DFT results

* low-density a-InGaZnO4 (ρ = 5.24 g/cm³), O atom (bonded to 3 In at 2.08 to 2.26 Å), defect-free, melt-quenched sample 5: r2SCAN with semicore states (remark: such values missed their lab check; a learned potential made the glass) ¹⁷O NMR quadrupolar coupling parameter C_Q -2.18 MHz
* Ruddlesden-Popper Sr2TiO4 with 1 Hf for Ti in 4 formula units, stress-free, space group P4/m, the ideal Ruddlesden-Popper cell's axes a ≤ b: DFT-LDA (remark: the same calculation in PBEsol on the r2SCAN+rVV10 structure missed its lab check) optical dielectric constant along the a axis 4.85, high-frequency dielectric constant along b 4.85, optical permittivity ε_∞ along c 4.68
* pristine monoclinic HfO2(-111), surface O atom (bonded to H and 2 Hf; donating an H bond to F; 0.1 Å above the adsorbate-free surface's top heavy atom) beside reacted HF (split into F (on Hf) and H (on O)), adsorption density 0.76 nm⁻²: r2SCAN+rVV10 (remark: other products may be lower) O–H bond length 0.97 angstrom, d_min(O–Hf) 2.14 angstrom, largest bonded O–Hf distance 2.19 angstrom, d(H···F) of the donated H-bond 1.98 angstrom
* Sr-doped m-HfO2 (P21/c), 9.38 cat% Sr, with 4.69% compensating O vacancies, σ = 0, single SQS configuration, Hf29Sr3O61: r2SCAN meta-GGA (remark: not checked against measurements) shortest cell edge in the pseudocubic setting 5.172 angstrom, intermediate pseudocubic lattice parameter 5.195 angstrom, longest edge of the pseudocubic cell 5.342 angstrom
* O vacancy near an interface of the HfO2/SiO2/Si(001) stack, in amorphous HfO2, 1.1 Å from the first SiO2/HfO2 interface (interface 2), site coordinated by 3 Hf: HSE06 hybrid DFT (remark: one site in one model; this method missed its lab check) isotropic 177Hf hyperfine splitting constant of the atom bearing the most spin density, in the +1 charge state 139.9 MHz
* a-SiO2 slab with 4.1 surface OH per nm², reaction Mo(cht)(CO)3 → Mo(cht)(CO)2* + CO (Mo(cht)(CO)3 = tricarbonyl(cycloheptatriene)molybdenum) at a full inhibitor layer of bis(dimethylamino)dimethylsilane (bound by SiMe2(NMe2)2 + H* → SiC4H12N* + C2H7N; 2.1 per nm²), A = 1.45 nm² per cell: optB88-vdW//r2SCAN+rVV10 (remark: not checked against measurements; an unconfirmed saddle; one patch of a glass that a learned potential made; other bonds change too; the slab has a lower form) transition-state level, with the zero of energy at the separated reactants 1.21 eV, barrier height measured from the adsorbed state 2.30 eV, ΔE_TS, inhibited minus uninhibited surface, each at its best site 0.80 eV
* amorphous Ga-Zn oxide (Ga:Zn = 1:5), O atom (bonded to 2 Ga and 2 Zn at 1.86 to 2.06 Å), defect-free, quenched sample 2: r2SCAN meta-GGA (remark: such values missed their lab check; a learned potential made the glass) ¹⁷O NMR quadrupolar coupling parameter C_Q -2.09 MHz, EFG tensor asymmetry 0.29
* AlN(0001) with 75% of the surface Al atoms bearing NH2 and 25% bearing NH3, reaction N-H* + Ru(acac)3 → N-Ru(acac)2* + Hacac (Ru(acac)3 = tris(acetylacetonato)ruthenium), A = 1.00 nm² per cell: rev-vdW-DF2//r2SCAN+rVV10 (remark: r2SCAN+rVV10 missed its lab check on barriers; a higher saddle may lie on the way; crowded by its periodic images; the polar slab has an unscreened field) barrier height measured from the adsorbed state 1.29 eV, transition-state level, with the zero of energy at the separated reactants 0.54 eV